Simulation summary

Crystal  System  Method  Remark  Result
gas-phase dissociative electron attachment e⁻ + TiCl3(OtBu) → TiCl3 + OtBu⁻  -  PBE0-D3(BJ)//ωB97X-D3(BJ)  not checked against measurements  reaction threshold energy from thermochemistry at 0 K 2.43 eV
the reaction Ru(Me-amd)2(CO)2* → Ru(Me-amd)2(CO)* + CO* on Ru/Si-terminated CsCl-type RuSi(110)  Me-amd: N,N'-dimethylacetamidinate  RPBE//rev-vdW-DF2  no saddle, as the path falls straight to the products; the reactant is unbound in this method, so this means little  proposed-path barrier height above the adsorbed initial state 1.27 eV
amorphous In-Zn oxide (In:Zn = 1:1)  In atom (bonded to 5 O; 3.98 Å from the defect) at interstitial H (charge -1; as H on metal; nearest metals In at 1.8 Å, Zn at 2.3 Å, Zn at 2.7 Å, Zn at 2.9 Å and Zn at 3.0 Å)  DFT-r2SCAN  not checked against measurements; a learned potential made the glass; usually not the lowest form at this charge; includes a lasting rearrangement of the glass; without the cell's charged background, about 0.2 eV higher per unit of positive charge; with the core hole its sign may differ  initial-state In 1s binding energy relative to the average for indium in the defect-free film 0.14 eV; initial-state chemical shift of the In 1s XPS binding energy from the same atom's defect-free value 0.07 eV
In-Ga-Zn oxide (amorphous, 4:2:3 metal atomic ratio)  O atom (bonded to 1 In, 1 Ga and 2 Zn; 3.24 Å from the defect) at an O vacancy (charge 0; the missing O was bonded to 1 In, 1 Ga and 1 Zn; nearest metals In at 1.4 Å, Zn at 1.9 Å, Zn at 2.7 Å, Ga at 3.1 Å and In at 3.4 Å)  DFT-r2SCAN  such values missed their lab check; a learned potential made the glass  oxygen-17 quadrupolar coupling C_Q 1.28 MHz; electric field gradient asymmetry parameter 0.36